Simulation summary

We ran DFT-r2SCAN on ThGeSe (space group I4/mmm) and found that its V/N is 24 Å³ per atom.
When ilmenite-type MnTiO<sub>3</sub> (+3.38% shear strain between [1-100] and [11-20]) is calculated with DFT (LDA) (remark: doubtful), the m<sub>h</sub>* (harmonic average over directions) is 4.020 m_e.
When corundum V2O3 (space group R-3c) (+3% shear strain between [11-20] and [1-100]) is calculated with DFT-PBEsol (remark: doubtful), the density of states within about 0.2 eV of the Fermi energy is 0.316 states/eV per atom and the DOS spin polarization near E<sub>F</sub> is 20.47 %.
When rhombohedral CrFeO<sub>3</sub> (space group R3c) is calculated with DFT-PBE, the V/N is 10 Å³ per atom.
We ran DFT (LDA) on MgHgCl2Br2 (space group Cm) and found that its conduction-band effective mass is 0.34 m_e.
When tetragonal Sr<sub>2</sub>AlTaO<sub>6</sub> (space group P4/mmm) (+0.5% biaxial strain in the (001) plane) is calculated with DFT-PBE (remark: doubtful), the m<sub>h</sub>* (harmonic average over directions) is 1.412 m_e.
When B27 TiSi (+1.6% uniaxial strain along [010]) is calculated with AM05, the calculated electronic band gap is 0.0 eV. Experiment gives unstrained TiSi (Pnma) a band gap of 0 eV (metallic, no gap).
We ran LAK on tetragonal Co<sub>2</sub>Pt<sub>3</sub>Si<sub>10</sub> (space group I4/mmm) and found that its density of states within about 0.4 eV of the Fermi energy is 0.158 states/eV per atom.
We ran PET-MAD-S 1.6 (machine-learned potential) on a two-dimensional crystal of MoTe<sub>2</sub> and found that its E<sub>f</sub> is -0.3 eV/atom.
We ran WC on cubic Co<sub>3</sub>N<sub>4</sub> (space group Fd-3m) and found that its calculated electronic band gap is 0.0 eV.
We ran PBE0 on PbTiO3 (space group Amm2) and found that its calculated smallest direct gap is 4.311 eV.
We ran SevenNet-l3i5 (machine-learned potential) on Heusler MnRu2Si (space group Fm-3m) (remark: not the ground state; without LO-TO splitting) and found that its maximum zone-center phonon frequency (no LO-TO splitting) is 301 cm-1.
When Ag is calculated with DFT-PBE, the density of states within about 0.2 eV of the Fermi energy is 0.262 states/eV per atom and the average band velocity magnitude at E<sub>F</sub> is 14.25 10⁵ m/s.
When Ti3VO8 (space group P-4m2) (+3% uniaxial strain along [001]) is calculated with DFT (LDA) (remark: doubtful: the average over energy may be far from the value at the Fermi level itself, and can even change the other way), the density of states within about 0.4 eV of the Fermi energy is 0.244 states/eV per atom and the DOS spin polarization near E<sub>F</sub> is 85.31 %.
We ran DFT-r2SCAN on orthorhombic Pb<sub>2</sub>HfTiO<sub>6</sub> (space group Amm2) and found that its E<sub>f</sub> is -2.7 eV/atom.
When trigonal CuAl<sub>2</sub>CGe (space group P3m1) is calculated with DFT-r2SCAN (remark: doubtful: it includes the strain energy of another functional's geometry), the E<sub>f</sub> is 0.3 eV/atom.
We ran DFT-r2SCAN on Hg3SSeTe (space group P3m1) (remark: without LO-TO splitting) and found that its maximum zone-center phonon frequency (no LO-TO splitting) is 260 cm-1.
We ran DFT-PBE on monoclinic Ga<sub>2</sub>BAs<sub>2</sub>Sb (space group Cm) (remark: doubtful) and found that its density of states within about 0.2 eV of the Fermi energy is 0.044 states/eV per atom.
We ran optB88-vdW on tetragonal CaHgBiF (space group P4/nmm) and found that its density of states within about 0.2 eV of the Fermi energy is 0.114 states/eV per atom.
When orthorhombic CoNi<sub>2</sub>Si<sub>6</sub> (space group Immm) (at 10 GPa) is calculated with DFT-r2SCAN, the V/N is 12 Å³ per atom.
We ran DFT (LDA) on rhombohedral Pt<sub>3</sub>Cu<sub>3</sub>Al<sub>2</sub> (space group R-3m) and found that its density of states within about 0.2 eV of the Fermi energy is 0.320 states/eV per atom.
We ran r2SCAN+rVV10 on ScSb2S4I (space group P4/mmm) and found that its density of states within about 0.2 eV of the Fermi energy is 0.209 states/eV per atom.
When rhombohedral CoAg<sub>2</sub>Cu<sub>2</sub> (space group R3m) (+1.5% biaxial strain in the (0001) plane) is calculated with DFT-PBE, the net magnetic moment μ is 0.3 μB per atom.
When tetragonal NbAl<sub>2</sub> (space group I4/mmm) (at 6 GPa) is calculated with DFT-PBE, the density of states within about 0.2 eV of the Fermi energy is 0.670 states/eV per atom and the average band velocity magnitude at E<sub>F</sub> is 4.716 10⁵ m/s.